HSE06 on r2SCAN geometries predicts that an H atom (neighbours Zn at 1.82 Å (which has 4 O); nearest O at 2.52 and 2.54 Å) with the most spin in its sphere at interstitial H (charge 0; as H on metal; nearest metals Zn at 1.8 Å, Ga at 2.7 Å, Zn at 2.8 Å, Ga at 3.1 Å and Ga at 3.2 Å) in a-InGaZnO4 (cooling rate 3 K/ps) (remark: a learned potential made the glass; this form is never the stable one in HSE06) has a Ns↑ − Ns↓ in the atom's PAW sphere of 0.320 electrons.